r²SCAN, with independent particles predicts that Sr7Tl3N2 [#65] has an extinction coefficient κ of the film at a wavelength of 193 nm of 1.23, a film refractive index at 193 nm of 1.00 and a thickness for OD 3 at 193 nm of 91 nm.
r²SCAN, with independent particles gives Mn2Ir [#65] an extinction coefficient κ of the film at a wavelength of 193 nm of 2.10, a film refractive index at 193 nm of 1.08 and a thickness for OD 3 at 193 nm of 53 nm.
r²SCAN with the gap of HSE06, with independent particles predicts that trigonal selenium has an extinction coefficient κ of the film at a wavelength of 193 nm of 1.15 and a film refractive index at 193 nm of 1.72.
r²SCAN+rVV10, with independent particles gives Bi4Te5Se [#12] an extinction coefficient κ of the film at a wavelength of 193 nm of 1.09 and a film refractive index at 193 nm of 1.17.
r²SCAN, with independent particles predicts that ErZrMn4Si4 [#123] has an extinction coefficient κ of the film at a wavelength of 193 nm of 2.09 and a film refractive index at 193 nm of 2.19.
r²SCAN, with independent particles gives Mg6Rh5 [I4/mmm] an extinction coefficient κ of the film at a wavelength of 193 nm of 1.41 and a film refractive index at 193 nm of 1.01.
r²SCAN, with independent particles gives Ca5Ge2Bi [#140] an extinction coefficient κ of the film at a wavelength of 193 nm of 1.65 and a film refractive index at 193 nm of 1.08.
r²SCAN, with independent particles predicts that Y3Ag3Al8 [Immm] has an extinction coefficient κ of the film at a wavelength of 193 nm of 2.08 and a film refractive index at 193 nm of 0.91.
r²SCAN, with independent particles gives TiNi7 [P4/mmm] an extinction coefficient κ of the film at a wavelength of 193 nm of 1.92 and a film refractive index at 193 nm of 1.00.
r²SCAN, with independent particles predicts that Tm3MgRh4 [#166] has an extinction coefficient κ of the film at a wavelength of 193 nm of 1.98, a film refractive index at 193 nm of 1.66 and a thickness for OD 3 at 193 nm of 54 nm.
r²SCAN+rVV10 with the gap of HSE06, with independent particles predicts that copper(I) azide (CuN3) [#141] has an extinction coefficient κ of the film at a wavelength of 193 nm of 0.91 and a film refractive index at 193 nm of 1.63.
r²SCAN, with independent particles gives CaIn5O8 [#216] an extinction coefficient κ of the film at a wavelength of 193 nm of 0.50, a film refractive index at 193 nm of 2.25 and a thickness for OD 3 at 193 nm of 210 nm.
r²SCAN, with independent particles gives CaPd3O4 [Pm-3n] an extinction coefficient κ of the film at a wavelength of 193 nm of 1.34, a film refractive index at 193 nm of 1.85 and a thickness for OD 3 at 193 nm of 79 nm.
r²SCAN+U with the gap of HSE06, with independent particles predicts that NiSeO4·H2O [C2/c] has an extinction coefficient κ of the film at a wavelength of 193 nm of 0.33 and a film refractive index at 193 nm of 2.31.
r²SCAN with the gap of HSE06, with independent particles gives orthorhombic calcium titanate [#62] an extinction coefficient κ of the film at a wavelength of 193 nm of 1.56 and a film refractive index at 193 nm of 1.76.
r²SCAN, with independent particles gives SrLa3Te4 [#65] an extinction coefficient κ of the film at a wavelength of 193 nm of 2.01, a film refractive index at 193 nm of 1.77 and a thickness for OD 3 at 193 nm of 53 nm.
r²SCAN+U with the gap of HSE06, with independent particles predicts that Li4Co3Sn3Nb2O16 [#8] has an extinction coefficient κ of the film at a wavelength of 193 nm of 0.85 and a film refractive index at 193 nm of 2.29.
r²SCAN+rVV10, with independent particles gives Co3InSn2 [P6/mmm] an extinction coefficient κ of the film at a wavelength of 193 nm of 2.43, a film refractive index at 193 nm of 1.41 and a thickness for OD 3 at 193 nm of 45 nm.
r²SCAN, with independent particles gives LaMn2Si2 [I4/mmm] an extinction coefficient κ of the film at a wavelength of 193 nm of 2.14, a film refractive index at 193 nm of 1.64 and a thickness for OD 3 at 193 nm of 50 nm.
r²SCAN+U with the gap of HSE06, with independent particles predicts that NaV3O7 [#5] has an extinction coefficient κ of the film at a wavelength of 193 nm of 1.18 and a film refractive index at 193 nm of 2.04.
r²SCAN, with independent particles predicts that TcCoGe4 [I4/mcm] has an extinction coefficient κ of the film at a wavelength of 193 nm of 3.07, a film refractive index at 193 nm of 1.51 and a thickness for OD 3 at 193 nm of 35 nm.
r²SCAN with the gap of HSE06, with independent particles gives Sr2Ti6O13 [#12] an extinction coefficient κ of the film at a wavelength of 193 nm of 1.28, a film refractive index at 193 nm of 2.28 and a thickness for OD 3 at 193 nm of 81 nm.
r²SCAN with the gap of HSE06, with independent particles gives MgCdSi2As4 [#82] an extinction coefficient κ of the film at a wavelength of 193 nm of 2.47, a film refractive index at 193 nm of 1.65 and a thickness for OD 3 at 193 nm of 43 nm.
r²SCAN+rVV10, with independent particles predicts that Sb4TeS2 [R-3m] has an extinction coefficient κ of the film at a wavelength of 193 nm of 1.82 and a film refractive index at 193 nm of 1.00.
r²SCAN with the gap of HSE06, with independent particles gives Sr3MoN4 [C2/c] an extinction coefficient κ of the film at a wavelength of 193 nm of 1.26 and a film refractive index at 193 nm of 2.25.
r²SCAN, with independent particles gives Na5Au10Ga16 [#176] an extinction coefficient κ of the film at a wavelength of 193 nm of 1.69 and a film refractive index at 193 nm of 0.96.
r²SCAN, with independent particles gives La2BC [#12] an extinction coefficient κ of the film at a wavelength of 193 nm of 1.52, a film refractive index at 193 nm of 1.34 and a thickness for OD 3 at 193 nm of 72 nm.
r²SCAN, with independent particles predicts that WMo [#65] has an extinction coefficient κ of the film at a wavelength of 193 nm of 3.42, a film refractive index at 193 nm of 1.20 and a thickness for OD 3 at 193 nm of 31 nm.
r²SCAN+rVV10, with independent particles gives Bi3InTe4 [#166] an extinction coefficient κ of the film at a wavelength of 193 nm of 1.32 and a film refractive index at 193 nm of 1.28.
r²SCAN, with independent particles predicts that Y12Cu5In [#71] has an extinction coefficient κ of the film at a wavelength of 193 nm of 1.49, a film refractive index at 193 nm of 1.10 and a thickness for OD 3 at 193 nm of 75 nm.
r²SCAN, with independent particles predicts that TbNiSb2 [P4/nmm] has an extinction coefficient κ of the film at a wavelength of 193 nm of 2.27, a film refractive index at 193 nm of 1.52 and a thickness for OD 3 at 193 nm of 48 nm.
r²SCAN+rVV10, with independent particles predicts that ZnAl2Si [P4/mmm] has an extinction coefficient κ of the film at a wavelength of 193 nm of 2.35, a film refractive index at 193 nm of 0.19 and a thickness for OD 3 at 193 nm of 51 nm.